Calculated properties

Task: estimate the HSE06//r2SCAN+rVV10 result for the removal of one surface atom as SiH4(g) on (11-20) face of 4H-SiC, initially bare, after uptake of 18.6 H per square nanometre (A = 1.07 nm² per surface cell) (remark: not checked against measurements; a rebuilt layer, which a real surface needn't reach; an upper bound).
Answer: minimum removal energy over the sites sampled, any ligands coming from the surface 3.06 eV

Task: estimate the RPBE//r2SCAN+rVV10 result for the removal of one surface atom as AlBr3(g) on initially bare α-Al2O3(1-102), after adsorbing 6.6 HBr per nm² (1.22 nm² cell) (remark: not checked against measurements; a rebuilt layer, which a real surface needn't reach; an upper bound).
Answer: minimum removal energy over the sites sampled, any ligands coming from the surface 0.95 eV

Q: What does rev-vdW-DF2//r2SCAN+rVV10 give for the removal of one surface atom as SiF4(g) on α-quartz SiO2(10-10) with 7.6 vicinal silanols per nm², after adsorbing 6.1 HF per nm² (A = 1.31 nm² per surface cell) (remark: not checked against measurements; an upper bound)?
A: The minimum removal energy over the sites sampled, any ligands coming from the surface is 2.44 eV.

Task: estimate the rev-vdW-DF2//r2SCAN+rVV10 result for the removal of one surface atom as CF4(g) on diamond(100)-(2×1), with one H on each dimer atom, after replacing 11.9 H per nm² by F (A = 1.01 nm² per surface cell) (remark: not checked against measurements; an upper bound).
Answer: minimum removal energy over the sites sampled, any ligands coming from the surface 7.23 eV

Q: What does r2SCAN+rVV10 give for the removal of one surface atom as RhCl3(g) on initially bare Rh(100), after adsorbing 7.0 Cl per nm² (1.15 nm² cell) (remark: not checked against measurements; an upper bound; its electronic state is in doubt; r2SCAN+rVV10's magnetism here may be an artefact)?
A: The minimum removal energy over the sites sampled, any ligands coming from the surface is 7.08 eV.

Q: What does rev-vdW-DF2//r2SCAN+rVV10 give for the removal of one surface atom as SrF2(g) on F-substituted TiO2-terminated tetragonal SrTiO3(001), initially bare, with 0.8 O per nm² each swapped for 2 F (A = 1.21 nm² per surface cell) (remark: not checked against measurements; an upper bound)?
A: The minimum removal energy over the sites sampled, any ligands coming from the surface is 5.34 eV.

Q: What does RPBE//r2SCAN+rVV10 give for the removal of one surface atom as Ge(g) on initially bare Ge(100), with buckled dimers (p(2×2)), after adsorbing 9.4 S per nm² (1.28 nm² cell) (remark: not checked against measurements; a rebuilt layer, which a real surface needn't reach; an upper bound)?
A: The minimum removal energy over the sites sampled, any ligands coming from the surface is 4.24 eV.

Task: estimate the r2SCAN+rVV10 result for the removal of one surface atom as HfF4(g) on HF/a-HfO2 (coverage 15.1 nm⁻², clean starting surface) (A = 1.20 nm² per surface cell) (remark: not checked against measurements; a rebuilt layer, which a real surface needn't reach; an upper bound; one patch of a glass that a learned potential made).
Answer: minimum removal energy over the sites sampled, any ligands coming from the surface 3.97 eV

Task: estimate the HSE06//r2SCAN+rVV10 result for the removal of one surface atom as GaF3(g) on GaN(0001), with three F for every four top Ga atoms, after adsorbing 3.8 HF per nm² (1.05 nm² cell) (remark: not checked against measurements; a rebuilt layer, which a real surface needn't reach; an upper bound; the polar slab has an unscreened field).
Answer: minimum removal energy over the sites sampled, any ligands coming from the surface 3.33 eV

Q: What does rev-vdW-DF2//r2SCAN+rVV10 give for the removal of one surface atom as CuCl(g) on initially bare (111) surface of Cu2O after replacing 7.3 O per nm² with 2 Cl each (A = 1.24 nm² per surface cell) (remark: not checked against measurements; a rebuilt layer, which a real surface needn't reach; an upper bound)?
A: The minimum removal energy over the sites sampled, any ligands coming from the surface is 2.13 eV.

Q: What does rev-vdW-DF2//r2SCAN+rVV10 give for the removal of one surface atom as InI(g) on I/InP(110) with 1.4 I atoms nm⁻² adsorbed on the originally clean surface (A = 1.47 nm² per surface cell) (remark: not checked against measurements; an upper bound)?
A: The minimum removal energy over the sites sampled, any ligands coming from the surface is 2.15 eV.

Q: What does rev-vdW-DF2//r2SCAN+rVV10 give for the removal of one surface atom as Co(g) on initially bare CoSi2(111), ending in a Si-Co-Si trilayer, after adsorbing 0.9 I per nm² (1.10 nm² cell) (remark: not checked against measurements; an upper bound)?
A: The minimum removal energy over the sites sampled, any ligands coming from the surface is 6.33 eV.